Formula  Space group  Case  Functional  Remark  Result
aluminum antimonide  F4̄3m  Sb-site S at the 30° Al-core Shockley partial, Burgers vector 1/6⟨112⟩, line along ⟨110⟩, glide plane (111), core structure: glide set, with its core atoms paired along the line, one defect per 17.5 Å of line  r2SCAN  not checked against measurements  transition level above the bulk valence band (+1/-1, in the bulk) 1.23 eV
reaction Hf(MeCp)2(CH3)* → Hf(MeCp)(CH3)* + (MeCp)* on Si-terminated HfSi(210) (axes b < c < a)  -  -  rev-vdW-DF2  this method missed its lab check  activation barrier from the adsorbed reactant 0.35 eV
GaN(0001) with Ga on-top site coverages θ(OH) = 0.75 and θ(H₂O) = 0.25  -  band of the O-H stretch of weakly hydrogen-bonded OH bonded to Ga (the lower in wavenumber of 2 such; 5 modes per cell), simulation cell of 1.0 nm²  PBEsol  not checked against measurements; the slab has an unscreened polarization field; another conformer than in r2SCAN+rVV10; rough, from few k-points  infrared intensity (per cell, summed over both in-plane directions) 1700 km/mol
ruthenium dioxide  P4₂/mnm  interstitial S (Sᵢ), most stable site, S next to 3 O, host Ru displaced off the lattice sites, S taken from S₂ gas  r2SCAN+rVV10 on rescaled r2SCAN geometries  not checked against measurements; run without spin, though r2SCAN would give the crystal moments  solution energy (without zero-point energy) 2.75 eV; solution energy (with zero-point energy from r2SCAN) 2.85 eV
SiH₃Cl/monoclinic ZrO₂(1̄11) adsorption system, bare surface  -  coverage 0.75 per nm², reacted: split into SiH3 (on O) and Cl (on Zr), 1 Si-Cl bond opened  RPBE-D3//r2SCAN+rVV10  not checked against measurements; other products may be lower  reactive adsorption energy from the gas (negative if exothermic) -1.75 eV
Q³ α-cristobalite SiO₂(101) surface (4.9 SiOH nm⁻²)  -  band of the O-H stretch of hydrogen-bonded OH bonded to Si (one mode per cell) at the reacting site before the step O-MoCl4* + BEt3 → O-MoEtCl3* + BEt2Cl (earlier: MoCl5 binds at O-H and loses Cl as HCl), simulation cell of 1.6 nm²  r2SCAN+rVV10  such values missed their lab check in r2SCAN+rVV10; rough for a hydrogen-bonded group  anharmonic wavenumber (Morse estimate) 3417 cm-1
cuprous oxide  Pn3̄m  Zn-for-Cu substitution complexed with a Zn-for-Cu substitution (ZnCu–ZnCu), most favourable atomic arrangement for each defect charge  DD-r2SCAN  the supercell may bias an open shell's anisotropy; not checked against measurements  lowest principal value of the elastic dipole (positive if it expands the crystal) (charge +1, Fermi level at the valence band top) 2.8 eV; middle principal value of the elastic dipole (positive if it expands the crystal) (charge +1, Fermi level at the valence band top) 3.4 eV; highest principal value of the elastic dipole (positive if it expands the crystal) (charge +1, Fermi level at the valence band top) 4.6 eV
fluorinated rutile GeO2(110), with 5.6 terminal F and 5.6 bridging F per nm²  -  band of the symmetric Ge-F stretch of F bonded to two Ge (6 modes per cell), simulation cell of 1.1 nm²  PBEsol  not checked against measurements  infrared intensity (per cell, field normal to the surface) 61 km/mol